Computed values

Mg2Hg2SSe3 [P3m1], on the lattice of Cd2Hg2SSe3; DFT (r2SCAN); mean NN distance 2.602 Å; average distance from the Mg site to its 4 nearest neighbors 2.607 Å
calcium manganese arsenide (CaMnAs) [P4/nmm, no. 129], in the unit cell of BaMnAs; rVV10; mean NN distance 2.673 Å; average distance from the Ca site to its 12 nearest neighbors 3.405 Å
yttrium aluminum nitride (Y2AlN3) [P-3m1, no. 164], in the unit cell of Sc2AlN3; DFT-PBEsol; mean NN distance 2.142 Å; average distance from the Y site to its 6 nearest neighbors 2.242 Å
K2SiCl6 [Fm-3m], on the lattice of Rb2SiCl6; hybrid DFT (HSE06); mean NN distance 2.515 Å; average distance from the K site to its 12 nearest neighbors 3.558 Å
Ag2CdSiO4 [I-42m, no. 121], in the unit cell of Ag2ZnSiO4; DFT (r2SCAN); mean NN distance 1.849 Å; average distance from the Cd site to its 4 nearest neighbors 2.088 Å
tantalum vanadium nitride (Ta2VN3) [Ima2, no. 46]; DFT (r2SCAN); mean NN distance 2.041 Å; cell parameter a 5.641 Å; lattice parameter b 8.855 Å; unit-cell edge length c 5.124 Å; average distance from the V site to its 6 nearest neighbors 2.091 Å
Rb2Na2STe [P4mm, no. 99], in the unit cell of Cs2Na2STe; DFT (r2SCAN); mean NN distance 3.215 Å; average first-shell bond length around the Rb site 3.899 Å
Ir2ZnGa intermetallic [P4/mmm, no. 123], in the unit cell of Ir2ZnAl; DFT (r2SCAN); mean NN distance 2.587 Å; average distance from the Ga site to its 8 nearest neighbors 2.581 Å
zirconium titanium vanadium sulfide (ZrTiVS6) [P3m1, no. 156], in the unit cell of ZrTiSnS6; r2SCAN+D3(BJ); mean NN distance 2.483 Å; average distance from the V site to its 6 nearest neighbors 2.438 Å
Ba2AuO2F [R-3m, no. 166], in the unit cell of Ba2AgO2F; DFT (r2SCAN); mean NN distance 2.340 Å; average distance from the Au site to its 2 nearest neighbors 2.009 Å
Fe2Pd2Al [R-3m], on the lattice of Fe2Co2Al; DFT (r2SCAN); mean NN distance 2.425 Å; average distance from the Pd site to its 8 nearest neighbors 2.501 Å
Hf3TiIr4 [Imm2], -1.5% biaxial strain in the (100) plane, other dimensions held; DFT (r2SCAN); mean NN distance 2.699 Å; shortest center-to-vertex distance in the Hf coordination polyhedron 2.719 Å; distance from hafnium to the furthest atom in its first coordination sphere 3.472 Å
SnZr2S2Se4 [C2, no. 5], in the unit cell of SnPt2S2Se4; r2SCAN+D3(BJ); mean NN distance 2.596 Å; average distance from the Zr site to its 6 nearest neighbors 2.625 Å
HgBr (mercury monobromide) [I4/mmm, no. 139], in the unit cell of HgCl; HSE06+D3; mean NN distance 2.552 Å; average first-shell bond length around the Br site 2.552 Å
Ge2SSe2Te [P3m1, no. 156], in the unit cell of Zr2SSe2Te; r2SCAN+rVV10; mean NN distance 2.635 Å; average distance from the Ge site to its 6 nearest neighbors 2.658 Å
InGaNAs [R3m, no. 160], -3% biaxial strain parallel to (0001), zero out-of-plane strain; DFT (r2SCAN); mean NN distance 2.164 Å; shortest center-to-vertex distance in the In coordination polyhedron 2.130 Å; distance from indium to the furthest atom in its first coordination sphere 2.184 Å
barium lanthanum selenide (BaLa2Se3) [P-3m1, no. 164], +2.4% [11-20]/[0001] shear strain; DFT (r2SCAN); mean NN distance 3.073 Å; shortest center-to-vertex distance in the La coordination polyhedron 3.026 Å; distance from lanthanum to the furthest atom in its first coordination sphere 3.128 Å
LaPdPt4 intermetallic [Cmmm, no. 65], in the unit cell of LaPdNi4; DFT (r2SCAN); mean NN distance 2.528 Å; average first-shell bond length around the Pt site 2.599 Å
lithium ruthenium silicide (LiRu2Si) [Fm-3m, no. 225], in the unit cell of LiCo2Si; DFT-PBEsol; mean NN distance 2.340 Å; average distance from the Ru site to its 8 nearest neighbors 2.340 Å
Mg2LaHgP3 [P63/mmc], +2.4% uniaxial strain along [11-20], other dimensions held; DFT-PBEsol; mean NN distance 2.623 Å; shortest center-to-vertex distance in the La coordination polyhedron 2.975 Å; distance from lanthanum to the furthest atom in its first coordination sphere 3.004 Å
CsCl-type TiCo, +4.5% [001]/[110] shear strain; DFT (r2SCAN); mean NN distance 2.532 Å; shortest center-to-vertex distance in the Co coordination polyhedron 2.532 Å; distance from cobalt to the furthest atom in its first coordination sphere 2.642 Å
lithium zirconium selenide (LiZrSe2) [P-3m1, no. 164], uniaxial ε_[0001] = +1.5%, ε_⊥ = 0; DFT (r2SCAN); mean NN distance 2.740 Å; shortest center-to-vertex distance in the Li coordination polyhedron 2.753 Å; distance from lithium to the furthest atom in its first coordination sphere 2.753 Å
Sr4Br3Cl5 [Pm, no. 6], +3.6% [100]/[010] shear strain; DFT (r2SCAN); mean NN distance 2.960 Å; shortest center-to-vertex distance in the Br coordination polyhedron 3.029 Å; distance from bromine to the furthest atom in its first coordination sphere 3.149 Å
Pb4ZnSe2Te3 [R3m], on the lattice of Pb4CdSe2Te3; hybrid DFT (HSE06); mean NN distance 2.982 Å; average distance from the Zn site to its 6 nearest neighbors 2.966 Å
sodium thorium arsenide (Na2ThAs2) [P-3m1, no. 164], in the unit cell of Na2ThP2; DFT (r2SCAN); mean NN distance 2.860 Å; average distance from the As site to its 7 nearest neighbors 2.915 Å
LuYO3 [P21/m], on the lattice of LaYO3; DFT (r2SCAN); mean NN distance 2.187 Å; average distance from the Lu site to its 7 nearest neighbors 2.486 Å
CdZn3O4 [R-3m], on the lattice of MgZn3O4; DFT (r2SCAN); mean NN distance 2.106 Å; average distance from the Cd site to its 6 nearest neighbors 2.266 Å
Ag5BrI4 [I4/mmm], +2% biaxial strain in the (110) plane, other dimensions held; DFT (r2SCAN); mean NN distance 2.978 Å; shortest center-to-vertex distance in the Br coordination polyhedron 2.913 Å; distance from bromine to the furthest atom in its first coordination sphere 3.102 Å
HfCo2Ag [P4/mmm], on the lattice of HfCo2Cu; DFT (r2SCAN); mean NN distance 2.595 Å; average distance from the Ag site to its 12 nearest neighbors 2.632 Å
magnesium cadmium zinc oxide (MgCdZnO3) [P-3m1, no. 164], uniaxial ε_[0001] = -3%, ε_⊥ = 0; DFT (r2SCAN); mean NN distance 2.146 Å; shortest center-to-vertex distance in the Mg coordination polyhedron 2.107 Å; distance from magnesium to the furthest atom in its first coordination sphere 2.116 Å
ZrIrAgIn [F-43m], on the lattice of ZrIrCuIn; DFT (r2SCAN); mean NN distance 2.802 Å; average distance from the Ag site to its 8 nearest neighbors 2.802 Å
K2AgOBr [P4/mmm, no. 123], in the unit cell of K2NaOBr; DFT-PBEsol; mean NN distance 2.636 Å; average distance from the Ag site to its 2 nearest neighbors 2.228 Å